amorphous In-Ga-Zn oxide (In:Ga:Zn = 3:1:2), O atom (bonded to 2 In and 2 Zn; 3.47 Å from the defect) at interstitial H (charge -1; as H on metal; nearest metals Ga at 1.6 Å, In at 2.2 Å, Zn at 3.2 Å, Zn at 3.3 Å and Zn at 3.3 Å)
functional: DFT (r2SCAN)
remark: such values missed their lab check; a learned potential made the glass; usually not the lowest form at this charge
¹⁷O quadrupole coupling C_Q (eQV_zz/h): -2.33 MHz
electric-field-gradient (EFG) asymmetry η: 0.45

InGaZnO4 (amorphous, quench rate = 270 K/ps), O atom (bonded to 2 Ga and 1 Zn; 2.31 Å from the defect) at interstitial H (charge +1; as a hydroxyl; nearest metals In at 2.5 Å, Zn at 2.5 Å, Zn at 2.7 Å, Zn at 2.7 Å and In at 2.7 Å)
functional: HSE06 on r²SCAN geometries
remark: such values missed their lab check; a learned potential made the glass
¹⁷O quadrupole coupling C_Q (eQV_zz/h): 5.26 MHz